| formula | symmetry | system | functional | result |
|---|---|---|---|---|
| NbS4Y | P2/c | at the lattice parameters of LaNbS4 | OFR2 | calculated min. direct gap 1.077 eV |
| La3Na3S3SeTe2 | Cm | - | HISS | calculated min. direct gap 3.208 eV; m_h* (harmonic average over directions) 0.745 m_e; Voigt–Reuss–Hill shear modulus 19.65 GPa; Hill-averaged Young's modulus 49.75 GPa; Poisson's ratio (Voigt–Reuss–Hill average) 0.266; longitudinal wave speed c_L in a polycrystal 3.755 km/s |
| Al2IClBr4 | P1 | - | evGW0@PBEsol | calculated min. direct gap 5.470 eV |
| HfNa2O6W | R-3 | - | HSE06 | calculated min. direct gap 3.915 eV |
| Ga5PAs3Sb | Imm2 | on the lattice of Al5PAs3Sb | HSE06 | calculated min. direct gap 1.105 eV |
| Br6CaGe2 | R-3m | - | HSE06 | calculated min. direct gap 3.143 eV |
| BGa4InP6 | P3m1 | - | HSE06 | calculated min. direct gap 0.971 eV |
| Au2SSe2Sn | Cmc21 | at the lattice parameters of Ag2SnSSe2 | HSE06 | calculated min. direct gap 0.403 eV |